Computed values

## AmCl4 (No. 2)
r2SCAN+rVV10 results
electrons per atom (filled shells, Am 6d): 1.7
electrons per atom (filled shells, Am 5f): 6.2
band centre from the valence band top (filled shells, Am 5f): -0.84 eV
electrons per atom (filled shells, Cl 3p): 5.2
band centre from the valence band top (filled shells, Cl 3p): -2.84 eV

## ReRbCs4O6 (No. 12)
r2SCAN results
electrons per atom (filled shells, O 2p): 5.1
band centre from the valence band top (filled shells, O 2p): -1.62 eV

## Ir6Ti5Zr (No. 71)
r2SCAN results
electrons per atom (filled shells, Zr 4d): 3.2
band centre from the Fermi level (filled shells, Zr 4d): -2.73 eV
electrons per atom (filled shells, Ti 3d): 2.8
band centre from the Fermi level (filled shells, Ti 3d): -2.70 eV
electrons per atom (filled shells, Ir 5d): 8.0
band centre from the Fermi level (filled shells, Ir 5d): -3.43 eV

## PtLa2 (No. 36)
r2SCAN results
electrons per atom (filled shells, La 5d): 2.2
band centre from the Fermi level (filled shells, La 5d): -1.79 eV
electrons per atom (filled shells, La 4f): 0.2
band centre from the Fermi level (filled shells, La 4f): -1.98 eV
electrons per atom (filled shells, Pt 5d): 8.9
band centre from the Fermi level (filled shells, Pt 5d): -3.54 eV